DFT results

compound; symmetry; case; functional; theoretical energy gap [eV]
CdZn2S2Se; C222; (001) biaxial strain, ε = +0.5%; GLLB-SC; 1.59